Calculated properties

ordered Ge<sub>0.25</sub>Si<sub>0.75</sub> (space group P2<sub>1</sub>/m, monoclinic), (010) surface, H-capped slab of thickness 7.8 Å / RPBE / E<sub>vac</sub> − E<sub>VBM</sub> 4.8 eV
NbYO<sub>4</sub> (space group P2<sub>1</sub>, monoclinic), (001) surface, 15.8 Å thick / PBE0@PBE / E<sub>vac</sub> − E<sub>VBM</sub> 5.1 eV
RuWO<sub>4</sub> (space group P-42<sub>1</sub>m, tetragonal), (001) surface, 11.3 Å thick / GGA-PBE / E<sub>vac</sub> − E<sub>VBM</sub> 5.2 eV
InBi (space group F-43m), (110) surface, 4.8 Å film / PW91 / E<sub>vac</sub> − E<sub>VBM</sub> 4.3 eV
corundum-type In<sub>2</sub>O<sub>3</sub> (space group R-3c, rhombohedral), (0001) surface, 7.3 Å thick / HSE06@PBE / E<sub>vac</sub> − E<sub>VBM</sub> 7.9 eV; vs experiment: In2O3 (Ia-3): ionisation energy 8.15 eV
MoAsBr, Cl substituting for Br in a sheet, 1 in 12 / GGA-PBEsol (remark: doubtful) / E<sub>vac</sub> − E<sub>VBM</sub> 6.0 eV
ordered Mg<sub>0.25</sub>Zn<sub>0.75</sub>O (space group R-3m, rhombohedral), (11-20) surface, 6.1 Å thick / r²SCAN / E<sub>vac</sub> − E<sub>VBM</sub> 5.3 eV
LuYO<sub>3</sub> (space group P3m1, trigonal), (11-20) surface, 5.4 Å thick / GGA-PBEsol / E<sub>vac</sub> − E<sub>VBM</sub> 3.9 eV
ordered In<sub>0.5</sub>Ga<sub>0.5</sub>Se (space group P6<sub>3</sub>mc, hexagonal), atomically thin sheet, 1-layer slab / HSE06@PBE (remark: doubtful) / E<sub>vac</sub> − E<sub>VBM</sub> 6.3 eV
Ga<sub>2</sub>AlIn<sub>3</sub>S<sub>6</sub>, atomically thin sheet / GGA-PBE (remark: doubtful) / E<sub>vac</sub> − E<sub>VBM</sub> 6.5 eV
MgTe (space group Fm-3m, cubic), (001) surface, 11.9 Å thick / r²SCAN / E<sub>vac</sub> − E<sub>VBM</sub> 5.3 eV
CuPt-ordered GaP<sub>0.5</sub>As<sub>0.5</sub> (space group R3m, rhombohedral), (11-20) surface, 7.8 Å thick / GGA-PBEsol / E<sub>vac</sub> − E<sub>VBM</sub> 5.1 eV
GaInNAs (space group R3m, rhombohedral), (11-20) surface, 7.2 Å thick / LDA / E<sub>vac</sub> − E<sub>VBM</sub> 4.8 eV
ordered MgS<sub>0.8</sub>Te<sub>0.2</sub> (space group I-4m2, tetragonal), (100) surface, 4.1 Å thick / r²SCAN+rVV10 / E<sub>vac</sub> − E<sub>VBM</sub> 4.6 eV
HfS<sub>2</sub> (space group I-42d, tetragonal), (110) surface, 7.8 Å thick / PBE0@PBE (remark: doubtful: the cells may differ in a second way, such as a distortion that only some of them made, so their differences needn't come from the stated change) / E<sub>vac</sub> − E<sub>VBM</sub> 7.6 eV
InAuSe<sub>2</sub> (space group R3m, rhombohedral), (11-20) surface, 6.5 Å thick / GGA-PBEsol / E<sub>vac</sub> − E<sub>VBM</sub> 5.0 eV